Task: estimate the ωB97M-V/SMD//B3LYP-D4 with no outer waters result for aqueous [NiF2(OH)(H2O)3]⁻ (distorted octahedral, triplet).
Answer: IAO charge on Ni 1.40 e, average F ligand charge (IAO) -0.85 e, average intrinsic atomic orbital (IAO) charge per coordinated water molecule 0.02 e, intrinsic atomic orbital (IAO) charge of the hydroxo ligand -0.76 e, most positive H atomic charge (IAO) 0.424 e and integrated spin density on Ni 1.78

Task: estimate the ωB97M-V/SMD//B3LYP-D4 with no outer waters result for the [Ni(CHO2)(H2O)5]⁺ cation in water (octahedral, triplet, ligand bound by 1 carboxyl O; ligand, in any protonation state: formate).
Answer: IAO charge on Ni 1.39 e, net charge on the CHO2 ligand from IAO population analysis -0.75 e, average intrinsic atomic orbital (IAO) charge per coordinated water molecule 0.07 e, most positive H atomic charge (IAO) 0.434 e and integrated spin density on Ni 1.78

Q: What does ωB97M-V/SMD//B3LYP-D4 with no outer waters give for the [NiF4(H2O)2]²⁻ dianion in the aqueous phase (distorted octahedral, triplet) (remark: a species may have a lower form)?
A: The IAO charge on Ni is 1.44 e, the average F ligand charge (IAO) is -0.85 e, the average intrinsic atomic orbital (IAO) charge per coordinated water molecule is -0.02 e, the most positive H atomic charge (IAO) is 0.412 e and the integrated spin density on Ni is 1.80.

Q: What does ωB97M-V/SMD//B3LYP-D4 with no outer waters give for [Ni(C2H3N3)(H2O)5]²⁺ dissolved in water (octahedral, triplet, ligand bound by 1 ring N, protonated at ring N; ligand, in any protonation state: 1,2,3-triazole) (remark: a structure keeps a stray imaginary mode)?
A: The IAO charge on Ni is 1.39 e, the intrinsic atomic orbital charge on the 1,2,3-triazole ligand is 0.16 e, the average intrinsic atomic orbital (IAO) charge per coordinated water molecule is 0.09 e, the most positive H atomic charge (IAO) is 0.435 e and the integrated spin density on Ni is 1.77.

Q: What does ωB97M-V/SMD//B3LYP-D4 with no outer waters give for the [Ni(HO2)(H2O)5]⁺ cation in water (octahedral, triplet, ligand bound by 1 O, protonated at O; ligand, in any protonation state: peroxide)?
A: The IAO charge on Ni is 1.38 e, the net charge on the HO2 ligand from IAO population analysis is -0.76 e, the average intrinsic atomic orbital (IAO) charge per coordinated water molecule is 0.08 e, the most positive H atomic charge (IAO) is 0.433 e and the integrated spin density on Ni is 1.76.

Q: What does ωB97M-V/SMD//B3LYP-D4 with no outer waters give for the [Ni(CH3S)(H2O)5]⁺ cation in water (octahedral, triplet, ligand bound by 1 thiol S; ligand, in any protonation state: methanethiolate)?
A: The IAO charge on Ni is 1.30 e, the intrinsic atomic orbital charge on the methanethiolate ligand is -0.70 e, the average intrinsic atomic orbital (IAO) charge per coordinated water molecule is 0.08 e, the most positive H atomic charge (IAO) is 0.432 e and the integrated spin density on Ni is 1.73.

Task: estimate the ωB97M-V/SMD//B3LYP-D4 with no outer waters result for the [Ni(C3H5O3)(H2O)4]⁺ cation in water (octahedral, triplet, ligand bound by 1 alcohol OH and 1 carboxyl O, protonated at coordinated alcohol O; ligand, in any protonation state: L-lactate).
Answer: IAO charge on Ni 1.40 e, intrinsic atomic orbital charge on the L-lactate ligand -0.77 e, average intrinsic atomic orbital (IAO) charge per coordinated water molecule 0.09 e, most positive H atomic charge (IAO) 0.436 e and integrated spin density on Ni 1.78

Q: What does ωB97M-V/SMD//B3LYP-D4 with no outer waters give for the neutral complex [Ni(S2O3)(H2O)5] in water (octahedral, triplet, ligand bound by 1 S; ligand, in any protonation state: thiosulfate)?
A: The IAO charge on Ni is 1.33 e, the net charge on the S2O3 ligand from IAO population analysis is -1.61 e, the average intrinsic atomic orbital (IAO) charge per coordinated water molecule is 0.06 e, the most positive H atomic charge (IAO) is 0.433 e and the integrated spin density on Ni is 1.75.

Q: What does ωB97M-V/SMD//B3LYP-D4 with no outer waters give for aqueous [Ni(C6H4O2)(OH)(H2O)3]⁻ (octahedral, triplet, ligand bound by 2 phenolic O; ligand, in any protonation state: catecholate)?
A: The IAO charge on Ni is 1.36 e, the intrinsic atomic orbital charge on the catecholate ligand is -1.71 e, the average intrinsic atomic orbital (IAO) charge per coordinated water molecule is 0.03 e, the intrinsic atomic orbital (IAO) charge of the hydroxo ligand is -0.75 e, the most positive H atomic charge (IAO) is 0.427 e and the integrated spin density on Ni is 1.76.

Q: What does ωB97M-V/SMD//B3LYP-D4 with no outer waters give for the neutral complex [Ni(NO3)(OH)(H2O)4] in water (octahedral, triplet, ligand bound by 1 O; ligand, in any protonation state: nitrate)?
A: The IAO charge on Ni is 1.38 e, the net charge on the NO3 ligand from IAO population analysis is -0.85 e, the average intrinsic atomic orbital (IAO) charge per coordinated water molecule is 0.07 e, the intrinsic atomic orbital (IAO) charge of the hydroxo ligand is -0.80 e, the most positive H atomic charge (IAO) is 0.430 e and the integrated spin density on Ni is 1.77.

Task: estimate the ωB97M-V/SMD//B3LYP-D4 with no outer waters result for aqueous [Ni(H3SiO4)(H2O)5]⁺ (octahedral, triplet, ligand bound by 1 O, protonated at O ×3; ligand, in any protonation state: silicate).
Answer: IAO charge on Ni 1.40 e, net charge on the H3SiO4 ligand from IAO population analysis -0.74 e, average intrinsic atomic orbital (IAO) charge per coordinated water molecule 0.07 e, most positive H atomic charge (IAO) 0.433 e and integrated spin density on Ni 1.78

Task: estimate the ωB97M-V/SMD//B3LYP-D4 with no outer waters result for aqueous [Ni(C7H6N2)(H2O)5]²⁺ (octahedral, triplet, ligand bound by 1 ring N, protonated at ring N; ligand, in any protonation state: benzimidazole).
Answer: IAO charge on Ni 1.39 e, intrinsic atomic orbital charge on the benzimidazole ligand 0.15 e, average intrinsic atomic orbital (IAO) charge per coordinated water molecule 0.09 e, most positive H atomic charge (IAO) 0.434 e and integrated spin density on Ni 1.77

Task: estimate the ωB97M-V/SMD//B3LYP-D4 with no outer waters result for the [Ni(H2O)6]3+ cation in aqueous media (octahedral, one unpaired electron).
Answer: IAO charge on Ni 1.63 e, average intrinsic atomic orbital (IAO) charge per coordinated water molecule 0.23 e, most positive H atomic charge (IAO) 0.469 e and integrated spin density on Ni 0.87

Q: What does ωB97M-V/SMD//B3LYP-D4 with no outer waters give for the neutral complex [Ni(C2H3O2)(OH)(H2O)4] in water (octahedral, triplet, ligand bound by 1 carboxyl O; ligand, in any protonation state: acetate)?
A: The IAO charge on Ni is 1.38 e, the intrinsic atomic orbital charge on the acetate ligand is -0.77 e, the intrinsic atomic orbital (IAO) charge of the hydroxo ligand is -0.81 e, the average intrinsic atomic orbital (IAO) charge per coordinated water molecule is 0.05 e, the most positive H atomic charge (IAO) is 0.428 e and the integrated spin density on Ni is 1.77.

Task: estimate the ωB97M-V/SMD//B3LYP-D4 with no outer waters result for the neutral complex [Ni(C4H4O6)(H2O)5] in water (octahedral, triplet, ligand bound by 1 carboxyl O, protonated at alcohol O ×2; ligand, in any protonation state: L-tartrate).
Answer: IAO charge on Ni 1.39 e, intrinsic atomic orbital charge on the L-tartrate ligand -1.62 e, average intrinsic atomic orbital (IAO) charge per coordinated water molecule 0.04 e, most positive H atomic charge (IAO) 0.433 e and integrated spin density on Ni 1.78

Task: estimate the ωB97M-V/SMD//B3LYP-D4 with no outer waters result for the neutral complex [Ni(C5H7NO4)(H2O)3] in water (octahedral, triplet, ligand bound by 1 amine N and 2 carboxyl O; ligand, in any protonation state: L-glutamate).
Answer: IAO charge on Ni 1.36 e, intrinsic atomic orbital charge on the L-glutamate ligand -1.60 e, average intrinsic atomic orbital (IAO) charge per coordinated water molecule 0.08 e, most positive H atomic charge (IAO) 0.431 e and integrated spin density on Ni 1.75

Q: What does ωB97M-V/SMD//B3LYP-D4 with no outer waters give for [Ni(C2H7NO)(H2O)4]²⁺ dissolved in water (octahedral, triplet, ligand bound by 1 alcohol OH and 1 amine N, protonated at coordinated alcohol O; ligand, in any protonation state: ethanolamine)?
A: The IAO charge on Ni is 1.38 e, the intrinsic atomic orbital charge on the ethanolamine ligand is 0.25 e, the average intrinsic atomic orbital (IAO) charge per coordinated water molecule is 0.09 e, the most positive H atomic charge (IAO) is 0.435 e and the integrated spin density on Ni is 1.76.

Task: estimate the ωB97M-V/SMD//B3LYP-D4 with no outer waters result for the [Ni(C10H12N2O8)(H2O)]²⁻ dianion in the aqueous phase (octahedral, triplet, ligand bound by 2 amine N and 3 carboxyl O; ligand, in any protonation state: ethylenediaminetetraacetate) (remark: a species may have a lower form).
Answer: IAO charge on Ni 1.32 e, intrinsic atomic orbital charge on the ethylenediaminetetraacetate ligand -3.30 e, intrinsic atomic orbital (IAO) charge of the aqua ligand -0.02 e, most positive H atomic charge (IAO) 0.413 e and integrated spin density on Ni 1.72